First-principles data

Formula; Symmetry; Functional; Result
orthorhombic BeHgTe2; Pmc21, orthorhombic; r²SCAN+rVV10; "spontaneous polarisation 53.0 μC/cm²; switching barrier upper bound 239 meV/atom; polar well depth upper bound 239 meV/atom; ideal switching field upper bound 35.8 MV/cm; non-polar reference's energy above the crystal 239 meV/atom"
orthorhombic LiB6C; Amm2, orthorhombic; r²SCAN; "spontaneous polarisation 8.3 μC/cm²; switching barrier upper bound 13.2 meV/atom; polar well depth upper bound 13.2 meV/atom; ideal switching field upper bound 53.5 MV/cm; non-polar reference's energy above the crystal 13.2 meV/atom"
hexagonal Al2CaO4; -; r²SCAN; "spontaneous polarisation 6.1 μC/cm²; switching barrier upper bound 11.3 meV/atom; polar well depth upper bound 11.3 meV/atom; ideal switching field upper bound 35.8 MV/cm; non-polar reference's energy above the crystal 11.3 meV/atom"
orthorhombic MgCaSrAsP; Cmc21, orthorhombic; r²SCAN+rVV10; "spontaneous polarisation 20.9 μC/cm²; switching barrier upper bound 59.8 meV/atom; polar well depth upper bound 59.8 meV/atom; ideal switching field upper bound 29.5 MV/cm; non-polar reference's energy above the crystal 59.8 meV/atom"
BaCaAl4O8; Imm2; r²SCAN; "spontaneous polarisation 86.9 μC/cm²; switching barrier upper bound 100 meV/atom; polar well depth upper bound 91.1 meV/atom; ideal switching field upper bound 41.1 MV/cm; non-polar reference's energy above the crystal 91.1 meV/atom"
orthorhombic CdNaPO4; Pnma, orthorhombic; r²SCAN; spontaneous polarisation 0.0 μC/cm²
monoclinic TiMnCaSrO6; P21, monoclinic; r²SCAN+U; "spontaneous polarisation 4.2 μC/cm²; switching barrier upper bound 1.3 meV/atom; polar well depth upper bound 0.3 meV/atom; ideal switching field upper bound 18.2 MV/cm; non-polar reference's energy above the crystal 0.3 meV/atom"
Zn2MnTaO6; P1; r²SCAN+U; "spontaneous polarisation 55.0 μC/cm²; switching barrier upper bound 8.1 meV/atom"
La2AgGaS5; Cmc21; r²SCAN; "spontaneous polarisation 41.8 μC/cm²; switching barrier upper bound 66.9 meV/atom; polar well depth upper bound 18.9 meV/atom; ideal switching field upper bound 38.8 MV/cm; non-polar reference's energy above the crystal 18.9 meV/atom"
monoclinic AuAsTe2; P2, monoclinic; r²SCAN+rVV10; "spontaneous polarisation 2.4 μC/cm²; switching barrier upper bound 1.2 meV/atom; polar well depth upper bound 1.2 meV/atom; ideal switching field upper bound 4.2 MV/cm; non-polar reference's energy above the crystal 1.2 meV/atom"
trigonal Mg5TeSe4; P3m1, trigonal; r²SCAN+rVV10; "spontaneous polarisation 48.8 μC/cm²; switching barrier upper bound 67.1 meV/atom; polar well depth upper bound 59.4 meV/atom; ideal switching field upper bound 28.6 MV/cm; non-polar reference's energy above the crystal 59.4 meV/atom"
monoclinic MoO5P; Cc, monoclinic; r²SCAN+U; "spontaneous polarisation 50.7 μC/cm²; switching barrier upper bound 30.6 meV/atom"
α′-Ga2S3; Cc, monoclinic; r²SCAN; "spontaneous polarisation 62.8 μC/cm²; switching barrier upper bound 121 meV/atom; polar well depth upper bound 29.1 meV/atom; ideal switching field upper bound 53.1 MV/cm; non-polar reference's energy above the crystal 29.1 meV/atom"
orthorhombic Y6O5F8; C222, orthorhombic; r²SCAN; spontaneous polarisation 0.0 μC/cm²
paraelectric Al2BaO4; -; r²SCAN; spontaneous polarisation 0.0 μC/cm²
orthorhombic ZnMgS2; Pna21, orthorhombic; r²SCAN; "spontaneous polarisation 59.0 μC/cm²; switching barrier upper bound 111 meV/atom; polar well depth upper bound 111 meV/atom; ideal switching field upper bound 28.0 MV/cm; non-polar reference's energy above the crystal 111 meV/atom"